- MgI<sub>2</sub> (magnesium diiodide) (space group No. 166), +1.5% biaxial strain parallel to (0001): PBE+D3(BJ) strain perpendicular to the (0001) plane -0.842 %
- GaIn<sub>3</sub>P<sub>3</sub>As (space group No. 160), -1% biaxial strain parallel to (0001): DFT-PBEsol strain perpendicular to the (0001) plane 0.582 %
- CdMgGeSiO<sub>6</sub> (space group No. 146), +1.5% biaxial strain parallel to (0001): DFT-r2SCAN strain perpendicular to the (0001) plane -0.957 %
- TiWCN (space group No. 164), -0.75% biaxial strain parallel to (0001): DFT-PBEsol strain perpendicular to the (0001) plane 0.525 %
- CdHgSe2 (space group R3m), -1% biaxial strain in the (0001) plane: DFT-r2SCAN strain perpendicular to the (0001) plane 0.921 %
- CrSe2 (space group P63/mmc), +2% biaxial strain in the (0001) plane: rev-vdW-DF2 strain perpendicular to the (0001) plane -1.079 %
- AlGaO<sub>3</sub> (space group No. 161), -2% biaxial strain parallel to (0001): DFT-PBE (remark: doubtful) strain perpendicular to the (0001) plane 1.214 %
- 3R graphite (carbon), -0.75% biaxial strain parallel to (0001): rev-vdW-DF2 strain perpendicular to the (0001) plane -0.154 %
- hexagonal perovskite caesium magnesium chloride, +0.5% biaxial strain parallel to (0001): DFT-PBE strain perpendicular to the (0001) plane -0.072 %
- calcite-type gallium orthoborate, +3% biaxial strain parallel to (0001): DFT-PBE strain perpendicular to the (0001) plane -2.026 %
- Sc<sub>2</sub>Ge<sub>2</sub>Te<sub>5</sub> (space group No. 164), +4.5% biaxial strain parallel to (0001): rev-vdW-DF2 strain perpendicular to the (0001) plane -3.372 %
- OsNa<sub>2</sub>O<sub>4</sub> (space group No. 189), -1.2% biaxial strain parallel to (0001): DFT-PBE strain perpendicular to the (0001) plane 0.386 %